Calculated properties

At the PBE+D3(BJ) level, an ultrathin sheet of rhombohedral NbSSe in No. 160 (thickness of 4 layers) shows an average nearest-neighbor distance of 2.506 Å, a vertical distance between the top and bottom atoms of 21.41 Å and an average interlayer distance d of 6.054 Å.
According to DFT-PBE, the cubic CaSr<sub>3</sub> (111) surface in No. 221 (film 3.4 angstroms in thickness) has an average nearest-neighbor distance of 4.176 Å, a film thickness (nucleus to nucleus) of 0.000 Å and a minimum interatomic distance of 4.176 Å.
According to DFT-PBE, the orthorhombic MgCd<sub>4</sub>Te<sub>5</sub> (100) surface in No. 44 (film 7.0 angstroms in thickness) has an average nearest-neighbor distance of 2.808 Å, a film thickness (nucleus to nucleus) of 5.064 Å and a minimum interatomic distance of 2.761 Å.
According to DFT-PBEsol, a slab model of the (110) surface of InAs (indium arsenide) (about 11 Å thick, with nitrogen in place of the outermost arsenic) has an average nearest-neighbor distance of 2.367 Å, a vertical distance between the top and bottom atoms of 7.298 Å and a nearest-neighbor distance between a substituted site and the rest of the film of 2.128 Å.
At the DFT-PBEsol level, the tetragonal RbFe<sub>2</sub>As<sub>2</sub> (101) surface in No. 139 (film 7.2 angstroms in thickness) shows an average nearest-neighbor distance of 2.527 Å, a film thickness (nucleus to nucleus) of 6.135 Å and a minimum interatomic distance of 2.275 Å.
At the DFT (LDA) level, the orthorhombic Fe<sub>3</sub>CoB<sub>2</sub> (110) surface in No. 42 (film 7.0 angstroms in thickness) shows an average nearest-neighbor distance of 2.013 Å, a film thickness (nucleus to nucleus) of 6.264 Å and a minimum interatomic distance of 1.913 Å.
At the DFT-PBEsol level, a slab model of the (010) surface of WMo (slab thickness ca. 9 Å, Miller indices {110} in the underlying cubic lattice, Nb substitution at the outermost Mo positions) shows an average nearest-neighbor distance of 2.671 Å and a vertical distance between the top and bottom atoms of 6.757 Å.
According to PBE+D3(BJ), a sheet of ZrCl in R-3m (3 layers) has an average nearest-neighbor distance of 2.627 Å, a vertical distance between the top and bottom atoms of 23.59 Å and an average interlayer distance d of 8.862 Å.
At the DFT-PBE level, the tetragonal WGeSi (100) surface in No. 107 (film 4.9 angstroms in thickness) shows an average nearest-neighbor distance of 2.529 Å, a film thickness (nucleus to nucleus) of 3.620 Å and a minimum interatomic distance of 2.423 Å.
At the DFT-PBE level, the (110) surface of Cd2V2O7 in C2/m (16.6 Å film) shows an average nearest-neighbor distance of 1.814 Å, a film thickness (nucleus to nucleus) of 15.58 Å and a minimum interatomic distance of 1.699 Å.
According to DFT-PBE, the orthorhombic MgCd<sub>3</sub>HgTe<sub>5</sub> (100) surface in No. 44 (film 4.7 angstroms in thickness) has an average nearest-neighbor distance of 2.776 Å, a film thickness (nucleus to nucleus) of 2.951 Å and a minimum interatomic distance of 2.742 Å.
According to DFT-PBEsol, the β-silver telluride (001) surface (film 3.8 angstroms in thickness) has an average nearest-neighbor distance of 2.645 Å, a film thickness (nucleus to nucleus) of 1.610 Å and a minimum interatomic distance of 2.645 Å.
At the DFT-PBE level, the rhombohedral Ti<sub>2</sub>CN (11-20) surface in No. 166 (film 6.1 angstroms in thickness) shows an average nearest-neighbor distance of 2.009 Å, a film thickness (nucleus to nucleus) of 4.585 Å and a minimum interatomic distance of 1.977 Å.
At the DFT (r2SCAN) level, the rhombohedral SrZrO<sub>2</sub> (11-20) surface in No. 160 (film 7.3 angstroms in thickness) shows an average nearest-neighbor distance of 2.099 Å, a film thickness (nucleus to nucleus) of 5.877 Å and a minimum interatomic distance of 1.934 Å.
According to DFT-PBE, the alpha-cristobalite silica (001) surface in No. 92 (film 8.9 angstroms in thickness) has an average nearest-neighbor distance of 1.596 Å, a film thickness (nucleus to nucleus) of 8.085 Å and a minimum interatomic distance of 1.523 Å.
According to DFT-PBE, a (001) slab of tetragonal Ba<sub>2</sub>SnO<sub>4</sub> (barium orthostannate) in No. 139 (film 20.2 angstroms in thickness) has an average nearest-neighbor distance of 2.278 Å, a film thickness (nucleus to nucleus) of 17.60 Å and a minimum interatomic distance of 2.067 Å.
At the DFT-PBE level, the γ-cesium lead bromide (010) surface (film 4.7 angstroms in thickness) shows an average nearest-neighbor distance of 2.964 Å, a film thickness (nucleus to nucleus) of 5.174 Å and a minimum interatomic distance of 2.765 Å.
According to DFT-PBE, the (11-20) surface of InGaAsP in P3m1 (8.3 Å film) has an average nearest-neighbor distance of 2.439 Å, a film thickness (nucleus to nucleus) of 6.708 Å and a minimum interatomic distance of 2.328 Å.
At the DFT (r2SCAN) level, a (110) slab of nantokite (copper(I) chloride) (film 9.4 angstroms in thickness) shows an average nearest-neighbor distance of 2.265 Å, a film thickness (nucleus to nucleus) of 8.010 Å and a minimum interatomic distance of 2.227 Å.
According to DFT-PBEsol, a (100) slab of tetragonal Bi<sub>2</sub>O<sub>2</sub>S (bismuth oxysulfide) in No. 139 (film 5.7 angstroms in thickness) has an average nearest-neighbor distance of 2.363 Å, a film thickness (nucleus to nucleus) of 4.168 Å and a minimum interatomic distance of 2.109 Å.
At the DFT-PBEsol level, the orthorhombic InAlN<sub>2</sub> (010) surface in No. 33 (film 13.3 angstroms in thickness) shows an average nearest-neighbor distance of 1.928 Å, a film thickness (nucleus to nucleus) of 11.91 Å and a minimum interatomic distance of 1.790 Å.
At the DFT-PBEsol level, a (001) film of CuZr2 (about 11 Å thick, with Hf for the outermost Zr) shows an average nearest-neighbor distance of 2.764 Å, a vertical distance between the top and bottom atoms of 8.689 Å and a nearest-neighbor distance between a substituted site and the rest of the film of 2.717 Å.
At the PBE+D3(BJ) level, an ultrathin sheet of orthorhombic MoSeTe in No. 31 (1-layer slab) shows an average nearest-neighbor distance of 2.606 Å, a vertical distance between the top and bottom atoms of 3.936 Å, an a-axis lattice constant of 3.321 Å and a unit-cell edge length b of 6.124 Å.
According to DFT-PBE, an ultrathin sheet of Ta<sub>2</sub>Nb<sub>2</sub>SeS<sub>3</sub>Te<sub>4</sub> has an average nearest-neighbor distance of 2.580 Å, a vertical distance between the top and bottom atoms of 4.025 Å, an a-axis lattice constant of 6.961 Å, a unit-cell edge length b of 12.16 Å, a mean nearest-neighbour (NN) distance of selenium for a coordination number of 3 of 2.616 Å and a mean nearest-neighbour (NN) distance of sulfur for a coordination number of 3 of 2.450 Å.
At the PBE+D3(BJ) level, a sheet of Bi4AsTe4Cl in C2/m (2 layers) shows an average nearest-neighbor distance of 3.026 Å, a vertical distance between the top and bottom atoms of 17.15 Å and an average interlayer distance d of 9.875 Å.
According to DFT-PBEsol, the trigonal Co<sub>2</sub>NiSi<sub>6</sub> (11-20) surface in No. 164 (film 7.5 angstroms in thickness) has an average nearest-neighbor distance of 2.295 Å, a film thickness (nucleus to nucleus) of 5.806 Å and a minimum interatomic distance of 2.265 Å.
At the DFT-PBE level, the trigonal Cd<sub>3</sub>S<sub>2</sub>Se (11-20) surface in No. 156 (film 6.4 angstroms in thickness) shows an average nearest-neighbor distance of 2.534 Å, a film thickness (nucleus to nucleus) of 4.774 Å and a minimum interatomic distance of 2.488 Å.
According to r²SCAN+D3(BJ), an ultrathin sheet of monoclinic WMoS<sub>2</sub>Se<sub>2</sub> in No. 6 (thickness of 2 layers) has an average nearest-neighbor distance of 2.445 Å, a vertical distance between the top and bottom atoms of 9.612 Å and an average interlayer distance d of 6.389 Å.
According to DFT-PBEsol, the monoclinic TaNbRu<sub>2</sub> (100) surface in No. 10 (film 4.5 angstroms in thickness) has an average nearest-neighbor distance of 2.561 Å, a film thickness (nucleus to nucleus) of 2.319 Å and a minimum interatomic distance of 2.560 Å.
According to DFT-PBE, the monoclinic CoPt<sub>2</sub>Ni<sub>3</sub> (100) surface in No. 12 (film 12.8 angstroms in thickness) has an average nearest-neighbor distance of 2.538 Å, a film thickness (nucleus to nucleus) of 10.58 Å and a minimum interatomic distance of 2.508 Å.
At the DFT-PBEsol level, the (11-20) surface of NaLiCl2 in R-3m (7.5 Å film) shows an average nearest-neighbor distance of 2.442 Å, a film thickness (nucleus to nucleus) of 5.824 Å and a minimum interatomic distance of 2.334 Å.
According to rev-vdW-DF2, an ultrathin sheet of monoclinic CoNiBr<sub>4</sub> in No. 12 (thickness of 2 layers) has an average nearest-neighbor distance of 2.536 Å, a vertical distance between the top and bottom atoms of 9.015 Å and an average interlayer distance d of 6.119 Å.